Calculated properties

[r²SCAN] cubic Y2O3, nitrogen–nitrogen defect pair (N_{O}–N_{O}), charge state +1, C2 symmetry: N-N bond distance at the defect site = 1.385 Å, net μ_spin = 1 Bohr magnetons
[r²SCAN] wurtzite AlN (space group P63mc), Sc on Al's site next to interstitial N, charge +2, C1 but nearly Cs symmetry: N-N bond distance at the defect site = 1.188 Å, net μ_spin = 1 Bohr magnetons
[PBEsol at r2SCAN's lattice] wurtzite GaN (space group P6_3mc, #186), nitrogen–boron defect pair (N_{i}–B_{Ga}), defect charge +1, Cs point symmetry: N-N bond distance at the defect site = 1.273 Å, average distance between the defect B atom and 4 neighboring N atoms = 1.617 Å
[r²SCAN] sinoite (Si2N2O), nitrogen–boron defect pair (N_{O}–B_{Si}), charge state +2, C1 symmetry (remark: the ground state's spin is unsure): N-N bond distance at the defect site = 1.279 Å, defect bond length d_B-N (shortest) = 1.383 Å, net μ_spin = 0 Bohr magnetons
[RPBE at r2SCAN's lattice] rhombohedral AlLaO3 (space group R-3c, #167), nitrogen–nitrogen defect pair (N_{O}–N_{O}), charge state +4, C1 symmetry (remark: the structure may be metastable in r2SCAN): N-N bond distance at the defect site = 1.133 Å